Simulation summary

formula, symmetry, system, theory, remark, ¹⁷O Fermi contact term [MHz], ¹⁷O anisotropic HFCC A_aniso (A∥ = A_iso + 2A_aniso) [MHz], ¹⁷O quadrupolar coupling constant CQ [MHz], site spin magnetisation (Voronoi-cell integration) [electrons]
monoclinic ZrO2, P21/c, "Sc on Zr's site, charge +1, spin 1, about C1 symmetry, nucleus: O with 1 Sc at 2.16 Å and 2 Zr at 2.19 to 2.26 Å, with the most spin", PBEsol on HSE06 geometries, "a lower, rearranged state exists", -10.4, -41.3, -9.23, 0.566